{"compound": "Y₂AuAl₈", "space_group": "P4/mmm, no. 123", "method": "r2SCAN meta-GGA", "E_form [eV/atom]": -0.39}
{"compound": "C₁₀H₂₈ClN₅O₁₁S", "space_group": "C2, no. 5", "method": "r2SCAN+rVV10", "theoretical band gap E_g [eV]": 4.04}
{"compound": "ScZrAu₂Zn₂", "space_group": "P-3m1, no. 164", "method": "r2SCAN meta-GGA", "elastic shear modulus [GPa]": 40.1, "Young's modulus E [GPa]": 108, "Poisson's ratio ν": 0.34, "density [g/cm³]": 10.3, "bulk modulus −V(∂P/∂V) [GPa]": 105, "universal elastic anisotropy index": 1.4}
{"compound": "Ag₄HfTe₄", "space_group": "I-42m, no. 121", "method": "r2SCAN+rVV10", "average Bader volume per Ag atom [Å3]": 24.4, "average Bader volume per Hf atom [Å3]": 16.3, "average Bader volume per Te atom [Å3]": 38.2}
{"compound": "La₄N₂Se₃", "space_group": "Pnma, no. 62", "method": "HSE06 hybrid DFT", "theoretical band gap E_g [eV]": 2.33}
{"compound": "Pd₆Pt₂Bi", "space_group": "C2/m, no. 12", "method": "r2SCAN meta-GGA", "interband imaginary permittivity ε″ at 0.5 eV": 127, "interband imaginary permittivity ε″ at 0.75 eV": 74, "interband imaginary permittivity ε″ at 1 eV": 52, "interband imaginary permittivity ε″ at 1.25 eV": 40, "interband imaginary permittivity ε″ at 1.5 eV": 32, "interband imaginary permittivity ε″ at 2 eV": 21}
{"compound": "Sc₂MgInC", "space_group": "P4/mmm, no. 123", "method": "r2SCAN meta-GGA", "carbon electric field gradient (V_zz) [×10²¹ V/m²]": 2.52, "carbon electric field gradient (EFG) asymmetry parameter": 0.00}
{"compound": "YFeGe₂", "space_group": "P2₁/m, no. 11", "method": "r2SCAN meta-GGA", "C44 [GPa]": 41.3, "C55 [GPa]": 42.9, "C66 [GPa]": 32.8, "C15 [GPa]": -12.8, "C25 [GPa]": 9.2, "C35 [GPa]": -17.9}
{"compound": "La₂Mg₄IrCu", "space_group": "Amm2, no. 38", "method": "r2SCAN meta-GGA", "reflectivity (450 nm) [%]": 56, "reflectivity (550 nm) [%]": 58, "reflectivity (633 nm) [%]": 59, "reflectivity (650 nm) [%]": 59}
{"compound": "CdZnO2", "space_group": "P3m1", "method": "r2SCAN meta-GGA", "cadmium electric field gradient (V_zz) [×10²¹ V/m²]": -1.82, "cadmium electric field gradient (EFG) asymmetry parameter": 0.00, "zinc electric field gradient (V_zz) [×10²¹ V/m²]": -1.49, "zinc electric field gradient (EFG) asymmetry parameter": 0.00, "magnitude of the Zn quadrupole coupling constant [MHz]": 4.41, "highest ν_NQR(Zn) [MHz]": 1.32}
{"compound": "Li₂NpMoO₆", "space_group": "R3, no. 146", "method": "HSE06 hybrid DFT", "theoretical band gap E_g [eV]": 2.41}
{"compound": "BiSF", "space_group": "P6₃mc, no. 186", "method": "r2SCAN meta-GGA", "B_0 [GPa]": 49}
{"compound": "YAuIn₂", "space_group": "P4/mmm, no. 123", "method": "r2SCAN meta-GGA", "real part of the dielectric constant at a wavelength of 633 nm": -13, "ε_2 at 633 nm": 25}
{"compound": "K₃Sm₃HfS₈", "space_group": "R-3m, no. 166", "method": "r2SCAN+rVV10 shifted to the HSE06 gap", "ordinary refractive index at 589 nm": 2.41, "refractive index at 589 nm for light polarized along c": 2.19}
{"compound": "TlInI2", "space_group": "Amm2", "method": "r2SCAN+rVV10", "atomic volume [Å^3/atom]": 37.3}
{"compound": "Mg₂Ir₃Sn", "space_group": "P-3m1, no. 164", "method": "r2SCAN meta-GGA", "average Bader volume per Mg atom [Å3]": 4.8, "average Bader volume per Ir atom [Å3]": 22.8, "average Bader volume per Sn atom [Å3]": 14.0}